At the r²SCAN level, Ca3CoN3 in P63/m shows a formation enthalpy of -0.9 eV per atom.